First-principles data

## Zr2TiZn6 (space group P6/mmm)
r2SCAN results
B_0: 111 GPa

## Cs2B6H6 (space group Fm-3m)
r2SCAN results
B_0: 14 GPa

## MgInSb (space group Pnma)
r2SCAN+rVV10 results
B_0: 36 GPa

## LaMg2Au2Ge2 (space group R-3m)
r2SCAN results
B_0: 84 GPa